Calculated properties

Mg6GeO8 (Fm-3m)
functional: r²SCAN
density ρ: 3.90 g/cm³
E_hull (compound itself excluded from the hull): 11 meV/atom
cohesive energy: 5.23 eV atom⁻¹

WCl2 (tungsten chloride) (Cmce)
functional: r²SCAN
density ρ: 5.25 g/cm³
E_hull (compound itself excluded from the hull): -29 meV/atom
cohesive energy: 4.45 eV atom⁻¹
experiment: density 5.436 g/cm³ (298 K); WCl2 (phase not stated): cohesive energy 322.1 kcal/mol, or 4.656 eV per atom (standard atomization enthalpy)

K2CdO2 (potassium cadmium oxide) (Pbcn)
functional: r2SCAN+rVV10
density ρ: 3.95 g/cm³
E_hull (compound itself excluded from the hull): -20 meV/atom
cohesive energy: 3.11 eV atom⁻¹

HfTi3N (hafnium titanium nitride) (C2/m)
functional: r²SCAN
density ρ: 7.19 g/cm³
E_hull (compound itself excluded from the hull): 59 meV/atom
cohesive energy: 5.88 eV atom⁻¹
DOS at E_F: 0.51 per eV per atom

Hf2SiAs3 (P-4m2)
functional: r2SCAN+rVV10
density ρ: 9.41 g/cm³
E_hull (compound itself excluded from the hull): -2 meV/atom
cohesive energy: 5.39 eV atom⁻¹
DOS at E_F: 0.26 per eV per atom

YTaC2 (yttrium tantalum carbide) (Pnma)
functional: r²SCAN
density ρ: 8.79 g/cm³
E_hull (compound itself excluded from the hull): 33 meV/atom
cohesive energy: 7.43 eV atom⁻¹
DOS at E_F: 0.24 per eV per atom

In2SiS3 (P-1)
functional: r2SCAN+rVV10
density ρ: 3.91 g/cm³
E_hull (compound itself excluded from the hull): 90 meV/atom
cohesive energy: 3.79 eV atom⁻¹

intermetallic ZrIrZn (Pnma)
functional: r²SCAN
density ρ: 11.32 g/cm³
E_hull (compound itself excluded from the hull): 86 meV/atom
cohesive energy: 5.47 eV atom⁻¹
DOS at E_F: 0.47 per eV per atom

Sb3Te2S (P-3m1)
functional: HSE06+D3
density ρ: 6.52 g/cm³
E_hull (compound itself excluded from the hull): 14 meV/atom

rosiaite-type MnSb2O6
functional: r²SCAN
density ρ: 5.99 g/cm³
E_hull (compound itself excluded from the hull): 42 meV/atom
cohesive energy: 4.47 eV atom⁻¹

α-MnTe2O5
functional: r2SCAN+U
density ρ: 5.14 g/cm³
E_hull (compound itself excluded from the hull): 3 meV/atom

wurtzite-derived Zn3WN4
functional: r²SCAN
density ρ: 7.43 g/cm³
E_hull (compound itself excluded from the hull): -188 meV/atom
cohesive energy: 4.36 eV atom⁻¹

AgGa2PSe2 (I-4m2)
functional: r2SCAN+rVV10
density ρ: 5.26 g/cm³
E_hull (compound itself excluded from the hull): 24 meV/atom
cohesive energy: 3.52 eV atom⁻¹

Mg2NiO3 (magnesium nickel oxide) (C2/m)
functional: r2SCAN+U+rVV10
density ρ: 4.69 g/cm³
E_hull (compound itself excluded from the hull): 8 meV/atom

intermetallic Ni2Pd13 (P-1)
functional: r²SCAN
density ρ: 11.43 g/cm³
E_hull (compound itself excluded from the hull): 12 meV/atom
cohesive energy: 4.17 eV atom⁻¹
DOS at E_F: 1.05 per eV per atom

Ni
functional: r2SCAN+rVV10
density ρ: 9.36 g/cm³
E_hull (compound itself excluded from the hull): 0 meV/atom
cohesive energy: 4.91 eV atom⁻¹
DOS at E_F: 1.16 per eV per atom
experiment: density 8.9 g/cm³ (fibre), cohesive energy 4.45 eV per atom (fcc, sublimation energy)

Y12Si5S28 (P1)
functional: r2SCAN+rVV10
density ρ: 3.72 g/cm³
E_hull (compound itself excluded from the hull): -2 meV/atom
cohesive energy: 5.49 eV atom⁻¹
experiment: Y6Si2.5S14 (alloy, hexagonal, P63): density 3.73 g/cm³ (X-ray density)

ThCu3 (Cmcm)
functional: r²SCAN
density ρ: 10.35 g/cm³
E_hull (compound itself excluded from the hull): 10 meV/atom
cohesive energy: 4.56 eV atom⁻¹
DOS at E_F: 0.57 per eV per atom

ZnTe (zinc telluride)
functional: r²SCAN
density ρ: 5.60 g/cm³
E_hull (compound itself excluded from the hull): -403 meV/atom
cohesive energy: 2.43 eV atom⁻¹
experiment: density 5.641 g/cm³ (sphalerite type, 298 K, X-ray diffraction), cohesive energy 109 kcal/mol, or 2.36 eV per atom

PdS (palladium sulfide) (R-3m)
functional: vdW-DF-cx
density ρ: 6.75 g/cm³
E_hull (compound itself excluded from the hull): 218 meV/atom
DOS at E_F: 0.57 per eV per atom
experiment: PdS (P42/m): density 6.7 g/cm³ (300 K)

CdSbI (Cmcm)
functional: rev-vdW-DF2
density ρ: 5.14 g/cm³
E_hull (compound itself excluded from the hull): 43 meV/atom
DOS at E_F: 0.00 per eV per atom

Cd24Zn7TiO32 (cadmium zinc titanium oxide) (Cm)
functional: r²SCAN
density ρ: 6.37 g/cm³
E_hull (compound itself excluded from the hull): 57 meV/atom
cohesive energy: 3.42 eV atom⁻¹
DOS at E_F: 0.05 per eV per atom

K4Hf5O12 (potassium hafnium oxide) (P-3m1)
functional: r²SCAN
density ρ: 6.85 g/cm³
E_hull (compound itself excluded from the hull): -21 meV/atom
cohesive energy: 6.54 eV atom⁻¹

Sc4HfN5 (scandium hafnium nitride) (Immm)
functional: GGA-PBEsol
density ρ: 6.37 g/cm³
E_hull (compound itself excluded from the hull): 6 meV/atom
DOS at E_F: 0.13 per eV per atom